DFT results

We ran r2SCAN on r2SCAN+rVV10 geometries on an unsupported 8-cation-layer (101) slab cleaved from ferroelectric o-ZrO<sub>2</sub> (Pca21) (polar axis along c, relaxed in-plane cell, unrelaxed (as-cut) areas, positive face with 1 added OH⁻ and negative face with 1 added H⁺ per 37 Å² cell) (remark: not checked against measurements; rough, as the bare film leaves this phase) and found that its adsorption energy ΔE<sub>ads</sub> of H<sub>2</sub>O on the bare slab, normalized per pair of surface charges added (negative if stabilizing) is -2.323 eV. When an unsupported 6-cation-layer (100) slab cleaved from ferroelectric o-Hf<sub>0.5</sub>Zr<sub>0.5</sub>O<sub>2</sub> (Pca21) (P ∥ c, alternating Hf/Zr planes, 1 NH<sub>3</sub>(ads)/26 Å² on each face) is calculated with r2SCAN on r2SCAN+rVV10 geometries (remark: not checked against measurements; the bare film is only metastable), the ΔE<sub>ads</sub> per NH<sub>3</sub> vs. the bare slab (exothermic if negative) is -1.132 eV.